Computed values

Formula & Space group & System & Theory & Remark & Result & measured \\
\hline
As2 Ga2 In3 Sb3 & C2 & - & GW (G0W0 from HSE06) & - & calculated band gap 0.59 eV & - \\
Ag1 Hg1 Ni2 Sc4 & R-3m & - & BEEF-vdW & - & density of states within about 0.2 eV of the Fermi level 0.803 states/eV per atom & - \\
C$_{6}$H$_{8}$N$_{2}$ & P2$_{1}$/c & under an applied pressure of 3 GPa & HSE06+D3(BJ) & - & calculated smallest direct gap 3.981 eV & - \\
Cr1 Cu1 Pd6 & P4/mmm & - & LDA & not the ground state & density of states within about 0.2 eV of the Fermi level 1.422 states/eV per atom; spin polarisation near the Fermi level 34.91 %; largest spin moment on one atom 2.259 μB & - \\
Br1 Cl1 O2 Rb6 & Cmmm & - & LAK & doubtful: it includes the strain energy of another functional's geometry & formation energy -1.55 eV per atom & - \\
Ni2GeO4 & Fd-3m & at 2.5 GPa & DD-r²SCANH & - & net magnetic moment 0.57 μB per atom & - \\
RbPuCO5 & P63/mmc & - & PBEsol & - & density 5.769 g/cm³; mean distance to the nearest neighbour 1.703 Å; lattice constant a 5.059 Å; lattice constant c 10.95 Å; mean distance from the Rb site to its 12 nearest neighbours 3.127 Å & - \\
Fe1 O4 Rb3 & I4/mmm & - & MACE-MPA-0 (machine-learned potential) & without LO-TO splitting & highest zone-center phonon frequency 562 cm⁻¹ & - \\
Ge2 O8 Ti1 Zr1 & I-4 & biaxial ε$_{∥}$ = -1.2%, (001) plane & TM & doubtful & hole mass (harmonic mean over directions) 1.599 m_e & - \\
Ag4 Sr1 Zn1 & P-6m2 & (0001) in-plane biaxial strain of +3%, no out-of-plane cell relaxation & LDA & - & calculated band gap 0.00 eV & - \\
Au2 Ga1 Zn1 & P6$_{3}$/mmc & - & HSE06 & - & density of states within about 0.2 eV of the Fermi level 0.160 states/eV per atom & - \\
2H-WTe$_{2}$ & - & [11-20] axis strained uniaxially by +0.75% & r²SCAN+rVV10 & - & median energy of the optical transitions 3.579 eV; energy relative to the unstrained cell 0.557 meV/atom; uniaxial stress, positive in tension 0.946 GPa & - \\
Ga4 Mn1 & Im-3m & strained +3% in shear between [110] and [001] & SevenNet-l3i5 (machine-learned potential) & not the ground state & energy relative to the unstrained cell 2.203 meV/atom; shear stress 1.337 GPa & - \\
As2 B5 N3 & Cm & biaxial ε$_{∥}$ = -2%, (001) plane & PBEsol & - & density of states within about 0.2 eV of the Fermi level 0.083 states/eV per atom; energy relative to the unstrained cell 9.181 meV/atom; mean in-plane stress, positive in tension -8.197 GPa & - \\
epsilon-Bi$_{2}$O$_{3}$ & - & - & PBEsol & - & onset of strong absorption (10 per μm) 3.083 eV; reflectance at 589 nm 21.59 %; refractive index at 589 nm 2.736; extinction coefficient at 589 nm 0.000; refractive index at 193 nm 2.031; extinction coefficient at 193 nm 1.788 & Bi2O3 (P21/c): refractive index = 2.45 (at 589 nm) \\
Ag1 Mn1 Na1 Te2 & F222 & - & PBEsol & - & calculated band gap 0.83 eV & - \\
Sc3PbO & Pm-3m & - & PBEsol & - & density of states within about 0.2 eV of the Fermi level 1.001 states/eV per atom; shear modulus (Hill average) 33.90 GPa; Young's modulus (Hill average) 91.71 GPa; elastic constant C11 136.0 GPa; elastic constant C12 87.61 GPa; elastic constant C44 42.48 GPa & - \\
O2 Se2 Sr2 Zr1 & I4/mmm & - & LDA & - & volume 19.3 Å³ per atom & - \\
As1 Cs1 P2 Zn4 & P4/mmm & - & LDA & - & shear modulus (Hill average) 32.12 GPa; Young's modulus (Hill average) 79.41 GPa; elastic constant C11 117.6 GPa; elastic constant C12 21.34 GPa; elastic constant C13 28.83 GPa & - \\
CoPt2Pd5 & I4/mmm & spins ferromagnetic & r2SCAN & - & calculated band gap 0.00 eV & - \\
C12H16Cl4N2O6Pt & P-1 & - & rVV10 & - & mean electron effective mass 2.26 electron masses & - \\
Na3Mn2BiO6 & C2/m & - & PBEsol+SOC & - & largest spin moment on one atom 3.483 μB; largest orbital moment on one atom, in size 0.000 μB & - \\
B4 Ga3 N4 P3 & R3m & - & LDA & - & density of states within about 0.4 eV of the Fermi level 0.094 states/eV per atom & - \\
Sb2 W1 & Pa-3 & - & r2SCAN & - & density 9.509 g/cm³; mean distance to the nearest neighbour 2.755 Å; lattice constant a 6.683 Å; shortest distance from W to another atom 2.755 Å & - \\